Zr2IrZn16 (R3m, rhombohedral) by r²SCAN => mean interband ε2 from 800 to 2500 nm 50
Ca2PdAu3 (Pmm2) by r²SCAN => mean interband ε2 from 800 to 2500 nm 14